Computed values

crystal	space group	theory	volume [A^3/atom]
AgPtCuAl	Pmmm	vdW-DF-cx	14.5
Ru5Si	Cmmm	r²SCAN	13.4
RbGaO2	I-42d	AM05	16.4
Sc2ZrN2	R-3m	GGA-PBEsol	14.1